crystal; symmetry; system; method; remark; result
Nb₈AsP₇; #38; lead-on-phosphorus substitution (site 4 of 5), 1 of 14 replaced; HSE06 hybrid DFT; doubtful: it includes the strain energy of another functional's geometry; substitution energy 4.71 eV
h-W₂N₃; -; chromium-on-tungsten substitution, 1 of 16 replaced; PBEsol+DMFT; -; "largest lasting moment of a d shell in the paramagnet 0.362 μB; largest instantaneous moment of a d shell 1.865 μB"
AlInScN₃; #10; silicon-on-aluminum substitution, 1 of 4 replaced; r2SCAN meta-GGA; -; "lattice constant a 5.519 Å; lattice constant b 3.197 Å; lattice constant c 7.759 Å; mean distance from the doped site to its 6 nearest neighbours 2.122 Å; change in volume per atom 5.143 %"
Sc3VO6; R-3; Ti substituting for V (site 2 of 2), 1 in 4; r2SCAN meta-GGA; -; "net spin moment of the cell 7 μB; largest spin moment on one atom 2.136 μB"
MnCuYTe₃; #63; -; r2SCAN+rVV10; -; net magnetic moment 0.83 μB per atom
Ga₂BN₂As; #44; -; HSE06 hybrid DFT; -; "hole mass (harmonic mean over directions) 0.349 m_e; shear modulus (Hill average) 108.9 GPa; Young's modulus (Hill average) 268.9 GPa; Poisson's ratio (Hill average) 0.235; longitudinal speed of sound in a polycrystal 7.373 km/s; transverse speed of sound in a polycrystal 4.338 km/s"
Al₂Mo₄WTa; #166; (11-20) surface plane, 11.1 Å thick; EAM (force field); -; surface energy 1.68 J/m²
CrZnSnSe₄; #74; gallium-on-tin substitution, 1 of 4 replaced; DFT (PBEsol); -; substitution energy -0.61 eV
Ni₃Nb; #194; -; r2SCAN meta-GGA; -; calculated band gap 0.00 eV
CuPS3; P42/mnm; Sb substituting for P, 1 in 8; vdW-DF3-opt1; doubtful: it includes the strain energy of another functional's geometry; substitution energy 0.99 eV
Al₂Ga₆AsSb₇; #8; -; HSE06 hybrid DFT; -; "calculated widest gap near the Fermi level 0.780 eV; calculated gap between filled and empty levels 0.780 eV"
Mo₂WTaP₄; #156; (11-20) surface plane, 6.4 Å thick; vdW-DF3-opt1; -; density of states within about 0.2 eV of the Fermi level 0.861 states/eV per atom
ZnSnO₂; #2; -; HISS; -; calculated smallest direct gap 2.968 eV
Pd₉Hf₂Mg; #123; neutral magnesium on the hafnium site, 24-atom supercell; HSE06 hybrid DFT; -; density of states within about 0.4 eV of the Fermi level 0.453 states/eV per atom
ZrB₂; #164; nickel-on-zirconium substitution, 1 of 18 replaced; HSE06 hybrid DFT; -; substitution energy 5.23 eV
Na2PdZnO4; P2/m; -; HLE17; -; calculated band gap 0.69 eV